DFT results

| crystal | case | theory | remark | quadrupole interaction constant C_Q of the ⁷¹Ga nucleus [MHz] | electric field gradient asymmetry parameter |
|---|---|---|---|---|---|
| low-density amorphous InGaZnO4 (4.75 g/cm³) | Ga atom (neighbours O at 1.83, 1.86, 1.89 and 1.91 Å; nearest metal In at 3.10 Å; 3.9 Å from the defect) at an O vacancy (charge +2; the missing O was bonded to 2 In and 1 Ga; nearest metals Ga at 2.0 Å, In at 2.4 Å, Zn at 2.8 Å, Ga at 2.8 Å and In at 2.8 Å) | DFT (r2SCAN) | such values missed their lab check; a learned potential made the glass; includes a lasting rearrangement of the glass | 14.5 | 0.37 |
| amorphous Ga2O3 | Ga atom (bonded to 5 O; 2.81 Å from the defect) at interstitial H (charge -1; as H on metal; nearest metals Ga at 1.6 Å, Ga at 1.9 Å, Ga at 2.8 Å, Ga at 2.9 Å and Ga at 2.9 Å) | DFT (r2SCAN) | such values missed their lab check; a learned potential made the glass; usually not the lowest form at this charge | 12.5 | 0.27 |